DFT results

Q: What does MACE-MPA-0 (machine-learned potential) give for In6Zr5Hf in Immm?
A: The formation energy is -0.30 eV per atom.